With r2SCAN, we obtain for CoSbTe in P213 a net moment of 0.00 μB per atom.
Calculations on KNa4H4F in I4/m with r2SCAN+rVV10 yield a density of 1.71 g/cm³, an energy above competing phases of 33 meV/atom and a cohesive energy of 2.37 eV/atom.